Calculated properties

We ran DFT-LDA on CsBe₄P₃ (P4/mmm) and found that its mean electron mass is 0.35 electron masses. We ran HISS+SOC on AuIn3P2Te2 (P-4m2) and found that its mean electron mass is 0.05 electron masses.